Compound	Symmetry	Case	Theory	Seebeck coefficient α for a doping density of 1e+18/cm³ at 900 K [μV K⁻¹]	Seebeck coefficient α for a doping density of 1e+19/cm³ at 900 K [μV K⁻¹]	Seebeck coefficient α for a doping density of 1e+20/cm³ at 900 K [μV K⁻¹]
Ba₄AgSb₃O₁₂	Im3̄m, #229	CB electrons	HSE06 + spin-orbit coupling	-468	-274	-108